DFT results

Calculations on SrIrSb (#12) with r2SCAN+rVV10 yield a density of electronic states at ε_F of 0.29 per eV per atom.
Calculations on Tl2CoCr2Se6 (#12) with DFT (r2SCAN) yield an electric field gradient (EFG) V_zz at thallium nuclei of -13.1 ×10²¹ V/m², an asymmetry parameter of the electric field gradient at Tl of 0.42, an electric field gradient (EFG) V_zz at cobalt nuclei of 1.18 ×10²¹ V/m², an asymmetry parameter of the electric field gradient at Co of 0.10, a magnitude of the Co quadrupole coupling constant of 11.9 MHz and a maximum cobalt nuclear quadrupole resonance (NQR) frequency of 2.56 MHz.
With r2SCAN+U shifted to the HSE06 gap, we obtain for double perovskite Ba2CoWO6 an optical absorption edge at 10 μm⁻¹ (direct transitions only) of 4.28 eV, an α at 589 nm (direct transitions only) of 0.00 per μm and an ideal solar cell efficiency η (thickness L = 0.5 μm, direct absorption) of 0.3 %.
With DFT (r2SCAN), we obtain for Sc8PTe3Se3 (#166) a bulk resistivity times mean free path along the axis where the product is largest of 80.7 ×10⁻¹⁶ Ω m².
Calculations on CaAgIn6 (#65) with DFT (r2SCAN) yield a spectral reflectance R(λ) at 450 nm of 83 %, a spectral reflectance R(λ) at 550 nm of 84 %, a spectral reflectance R(λ) at 633 nm of 84 % and a spectral reflectance R(λ) at 650 nm of 84 %.
With DFT (r2SCAN), we obtain for Ti2WCo (#123) a modulus of the Ti atomic spin moment with SO coupling of 0.21 μ_B and a modulus of the Co atomic spin moment with SO coupling of 1.25 μ_B.
With DFT (r2SCAN), we obtain for YIr2 (#194) a spectral reflectance R(λ) at 450 nm of 58 %, a spectral reflectance R(λ) at 550 nm of 62 %, a spectral reflectance R(λ) at 633 nm of 63 % and a spectral reflectance R(λ) at 650 nm of 62 %.
With DFT (r2SCAN), we obtain for Pt2AuZn (#123) a Pt 5d orbital occupancy per atom of 9.2, a band center ε_5d − E_F of occupied Pt states of -2.83 eV, an Au 5d orbital occupancy per atom of 9.7, a band center ε_5d − E_F of occupied Au states of -4.14 eV, a Zn 3d orbital occupancy per atom of 10 and a band center ε_3d − E_F of occupied Zn states of -7.14 eV.
With DFT (r2SCAN), we obtain for RbLiCuF6 (Imma) a largest sphere-integrated spin magnetic moment of 0.61 μ_B and an energy difference E_non-AM − E_AM between the most stable non-altermagnetic and altermagnetic orders of -3.1 meV per magnetic atom.
With DFT (r2SCAN), we obtain for PdAuGa4 (#141) an intraband plasma frequency of 7.52 eV, an rms Fermi velocity ⟨v_F²⟩^(1/2) of 10.8 ×10⁵ m/s, a product of electrical resistivity ρ and carrier mean free path λ of 9.85 ×10⁻¹⁶ Ω m², a smallest intraband plasma frequency of 7.31 eV, a Drude plasma energy (maximum over directions) of 7.63 eV and a resistivity–mean free path product along the best axis of 9.55 ×10⁻¹⁶ Ω m².
With DFT (r2SCAN), we obtain for Tm10S19 (#86) (remark: 4f levels left out) a distance to the convex hull of 27 meV/atom and a calculated density of 6.75 g/cm3.
Calculations on La3Sb2Te (#164) with r2SCAN+rVV10 yield an intraband plasma frequency of 3.34 eV, an rms Fermi velocity ⟨v_F²⟩^(1/2) of 6.45 ×10⁵ m/s, a product of electrical resistivity ρ and carrier mean free path λ of 29.1 ×10⁻¹⁶ Ω m², a smallest intraband plasma frequency of 3.09 eV, a Drude plasma energy (maximum over directions) of 3.45 eV and a resistivity–mean free path product along the best axis of 27.4 ×10⁻¹⁶ Ω m².
Calculations on SrAgIn6 (#123) with DFT (r2SCAN) yield an average Bader volume of Sr of 22.9 Å3, an average Bader volume of Ag of 22.8 Å3 and an average Bader volume of In of 28.6 Å3.
With r2SCAN+rVV10, we obtain for PNH3F5 (#14) an average Bader volume of P of 2.3 Å3, an average Bader volume of N of 11.8 Å3, an average Bader volume of H of 2.6 Å3 and an average Bader volume of F of 13.2 Å3.
Calculations on Sr3Mg4In2 (C2/m) with DFT (r2SCAN) yield a mean atoms-in-molecules (AIM) charge on Sr of 1.26 e, a mean atoms-in-molecules (AIM) charge on Mg of 0.34 e and a mean atoms-in-molecules (AIM) charge on In of -2.42 e.
With r2SCAN+rVV10, we obtain for Ba4AuTe3 (#47) a partial DOS of Ba 5d states at E_F per eV and Ba atom of 0.66, a partial DOS of Au 5d states at E_F per eV and Au atom of 0.022, a partial DOS of Te 5s states at E_F per eV and Te atom of 0.010 and a partial DOS of Te 5p states at E_F per eV and Te atom of 0.047.
Calculations on Ti2AuZn (#123) with DFT (r2SCAN) yield a density of electronic states at ε_F of 0.60 per eV per atom.
With DFT (r2SCAN), we obtain for SmCo2P2 (I4/mmm) (remark: metallic, and in good metals electrons carry most of the heat) a B/G of 1.36, a compressional wave velocity of 6.04 km s⁻¹, a sound velocity v_T (shear mode) of 3.68 km s⁻¹, a mean acoustic wave velocity of 4.06 km s⁻¹, a Debye temperature (Θ_D) of 499 K and a minimum phonon thermal conductivity of 1.3 W m-1 K-1.
With r2SCAN+rVV10, we obtain for KGdSeS (#160) a m*_DOS (electrons) of 1.6 m_0, a N_C (300 K) of 5.1e+19 per cm³, a gap to the next-higher conduction band in the same spin channel of 0.00 eV, an effective hole mass of 0.90 m_0, a hole DOS mass m_dh of 1.7 m_0 and a 300 K effective density of valence-band states N_V of 5.6e+19 per cm³.
With DFT (r2SCAN), we obtain for La2CoCuC (#123) an intraband plasma frequency of 2.69 eV, an rms Fermi velocity ⟨v_F²⟩^(1/2) of 3.53 ×10⁵ m/s, a product of electrical resistivity ρ and carrier mean free path λ of 26.3 ×10⁻¹⁶ Ω m², a smallest intraband plasma frequency of 2.50 eV, a Drude plasma energy (maximum over directions) of 2.78 eV and a resistivity–mean free path product along the best axis of 24.9 ×10⁻¹⁶ Ω m².
With r2SCAN+U, we obtain for GaUBr5 (#15) an electric field gradient (EFG) V_zz at gallium nuclei of 1.92 ×10²¹ V/m², an asymmetry parameter of the electric field gradient at Ga of 0.08, a magnitude of the Ga quadrupole coupling constant of 7.93 MHz and a maximum gallium nuclear quadrupole resonance (NQR) frequency of 3.97 MHz.
Calculations on Zr6RhAl2 (#189) with DFT (r2SCAN) yield an electric field gradient (EFG) V_zz at rhodium nuclei of 18.0 ×10²¹ V/m², an asymmetry parameter of the electric field gradient at Rh of 0.00, an electric field gradient (EFG) V_zz at aluminum nuclei of 3.23 ×10²¹ V/m², an asymmetry parameter of the electric field gradient at Al of 0.00, a magnitude of the Al quadrupole coupling constant of 11.5 MHz and a maximum aluminum nuclear quadrupole resonance (NQR) frequency of 3.44 MHz.
With r2SCAN+rVV10, we obtain for C20H22CuO4 (#2) a 300 K effective density of valence-band states N_V of 3.1e+20 per cm³, a ΔE to next VB (same spin) of 0.34 eV and a ΔE to VB top of opposite spin of 0.10 eV.
Calculations on C9H15NO7 (#4) with r2SCAN+rVV10 yield a C 2p orbital occupancy per atom of 2.7, a carbon 2p band centre (filled states only, valence band top at zero) of -5.14 eV, a H 1s orbital occupancy per atom of 0.5, a hydrogen 1s band centre (filled states only, valence band top at zero) of -6.58 eV, an O 2p orbital occupancy per atom of 4.6 and an oxygen 2p band centre (filled states only, valence band top at zero) of -4.37 eV.